First-principles data

Compound; Symmetry; System; Method; Frequency below which heat is carried (50%) [cm-1]; Frequency below which heat is carried (90%) [cm-1]
ordered Mg0.2Cd0.8S; R3m, no. 160; T = 300 K; r2SCAN+rVV10; 38; 120